{"compound": "Cr2Mn3Ga", "space_group": "P4/mmm, No. 123", "method": "r²SCAN", "E_f [eV/atom]": -0.06}
{"compound": "Zr(0001)/1L-BiOCl junction", "method": "r2SCAN+rVV10", "remark": "the sheet didn't stay whole", "unrelaxed work of separation W_sep [J/m2]": 4.75, "out-of-plane spacing between the 2D layer and the electrode [Å]": 1.84, "contact work function [eV]": 4.36, "VL shift on addition of the two-dimensional layer [eV]": 3.16}
{"compound": "Pd(111) on TiO2-ended cubic perovskite-structured SrTiO3(001)", "method": "r2SCAN+rVV10", "vertical distance across the interface [Å]": 2.25}
{"compound": "film of Si(110) (Fd-3m) on Sr2Ta2O7(010) (Cmcm), coincidence cell 2", "method": "r2SCAN+rVV10 with HSE06 band edges", "barrier height for holes going from the film to the substrate [eV]": 3.54, "barrier height for electrons going from the substrate to the film [eV]": 0.297}
{"compound": "In0.25Ga0.75As0.125P0.875/AlxGa1−xAs (x = 0.25) heterojunction on a (001) GaAs substrate", "method": "HSE06 + spin-orbit coupling", "barrier height for electrons going from the first layer to the second layer [eV]": -0.0632, "barrier height for holes going from the first layer to the second layer [eV]": -0.192, "theoretical energy gap of the first layer [eV]": 1.88, "theoretical energy gap of the second layer [eV]": 1.62}
{"compound": "vertical WSTe/BiTeBr heterostructure of monolayers", "method": "HSE06 with r2SCAN's spin-orbit shift", "remark": "unreliable, as it has next to no gap", "theoretical energy gap of the bottom layer [eV]": 1.41, "theoretical energy gap of the top layer [eV]": 1.65}
{"compound": "ScS(100) (Fm-3m) contact to Mg3Sb2(10-11) (P-3m1)", "method": "r2SCAN+rVV10 with HSE06 band edges", "remark": "this method failed a lab check: a barrier's change between two metals on one substrate", "Schottky barrier Φ_n [eV]": -0.168, "Schottky barrier Φ_p [eV]": 0.686}
{"compound": "Fm-3m Ag(100) on Fm-3m KH(100), fit 2", "method": "r2SCAN+rVV10", "shortest nearest-neighbour distance across the interface [Å]": 1.94, "interface dipole potential step ΔV [eV]": 3.35}
{"compound": "NiAl(110)/1L-MoSe2 junction", "method": "r2SCAN+rVV10 with HSE06 band edges", "remark": "this method failed a lab check: a barrier's change between two contacts, against spectra", "Schottky barrier Φ_n [eV]": 0.678, "Schottky barrier Φ_p [eV]": 1.13}
{"compound": "K3As(10-10) (P63/mmc) on WSe2(0001) (P63/mmc), coincidence cell 2", "method": "r2SCAN+rVV10", "ideal work of separation (W_sep) [J/m2]": 0.306, "shortest nearest-neighbour distance across the interface [Å]": 3.16, "interface dipole potential step ΔV [eV]": -1.89}
{"compound": "Fm-3m TiC(100) on P63/mmc Ti2InN(0001)", "method": "r2SCAN+rVV10", "ideal work of separation (W_sep) [J/m2]": 4.15, "shortest nearest-neighbour distance across the interface [Å]": 2.16, "work function difference (film minus the substrate) [eV]": -0.262}
{"compound": "F-43m CdSe(100) on I-4 ZnIn2Te4(100)", "method": "r2SCAN+rVV10", "ideal work of separation (W_sep) [J/m2]": 1.30, "shortest nearest-neighbour distance across the interface [Å]": 2.39, "interface dipole potential step ΔV [eV]": 0.564}
{"compound": "I4/mcm KN3(001) on C2/m Ga2O3(100)", "method": "r2SCAN+rVV10 with HSE06 band edges", "barrier height for holes going from the film to the substrate [eV]": 0.715, "barrier height for electrons going from the substrate to the film [eV]": 2.07}
{"compound": "P6/mmm BaAg5(0001) on Fm-3m Ag(111)", "method": "r2SCAN+rVV10", "ideal work of separation (W_sep) [J/m2]": 2.14, "shortest nearest-neighbour distance across the interface [Å]": 2.83, "work function difference (film minus the substrate) [eV]": -0.261}
{"compound": "β-(AlxGa1−x)2O3 (x = 0.125)/β-(AlxGa1−x)2O3 (x = 0.625) heterojunction on a (001) β-Al0.25Ga1.75O3 substrate", "method": "a dielectric-dependent hybrid + spin-orbit coupling", "barrier height for electrons going from the first layer to the second layer [eV]": 0.935, "theoretical energy gap of the first layer [eV]": 5.30, "theoretical energy gap of the second layer [eV]": 6.41}
{"compound": "Au on Cd2SeTe(110)", "method": "r2SCAN with HSE06 band edges", "remark": "this method failed a lab check: a barrier's change between two contacts on one III–V crystal; this method failed a lab check: a barrier's change between two nitrides or other such compounds on Si or Ge", "Schottky barrier Φ_n [eV]": 0.0968, "Schottky barrier Φ_p [eV]": 1.00}
{"compound": "MgI2(0001) (P-3m1) on YOF(0001) (R-3m)", "method": "r2SCAN+rVV10", "ideal work of separation (W_sep) [J/m2]": 0.195, "shortest nearest-neighbour distance across the interface [Å]": 3.15, "interface dipole potential step ΔV [eV]": -0.184}
{"compound": "film of CaSe(100) (Fm-3m) on CdSe(110) (F-43m)", "method": "r2SCAN+rVV10 with HSE06 band edges", "barrier height for holes going from the film to the substrate [eV]": -0.268, "barrier height for electrons going from the substrate to the film [eV]": 1.19}
{"compound": "monolayer PtSe2 on NbS2", "method": "r2SCAN+rVV10 with HSE06 band edges", "remark": "this method failed a lab check: a barrier's change between two contacts, against spectra", "Schottky barrier Φ_n [eV]": 1.57, "Schottky barrier Φ_p [eV]": 0.167}
{"compound": "Hf2N2S(01-11) (P-3m1) on ZrO2(001) (P42/nmc), coincidence cell 2", "method": "r2SCAN+rVV10", "ideal work of separation (W_sep) [J/m2]": 2.07, "shortest nearest-neighbour distance across the interface [Å]": 2.12, "interface dipole potential step ΔV [eV]": -0.0698}
{"compound": "Ca(111) (Fm-3m) on CaSnF6(01-12) (R-3)", "method": "r2SCAN+rVV10", "shortest nearest-neighbour distance across the interface [Å]": 2.20, "interface dipole potential step ΔV [eV]": -0.189}
{"compound": "TiSi2(001) (Fddd) on Nb4AlC3(0001) (P63/mmc)", "method": "r2SCAN+rVV10", "ideal work of separation (W_sep) [J/m2]": 4.35, "shortest nearest-neighbour distance across the interface [Å]": 2.55, "work function difference (film minus the substrate) [eV]": -1.02}
{"compound": "YZn(110) (Pm-3m) on GaAs(110) (F-43m)", "method": "r2SCAN+rVV10", "remark": "this method failed a lab check: work of separation", "ideal work of separation (W_sep) [J/m2]": 1.89}
{"compound": "TiAl3(112) (I4/mmm) on CoSi2(110) (Fm-3m)", "method": "r2SCAN+rVV10", "ideal work of separation (W_sep) [J/m2]": 3.29, "shortest nearest-neighbour distance across the interface [Å]": 2.29, "work function difference (film minus the substrate) [eV]": -0.775}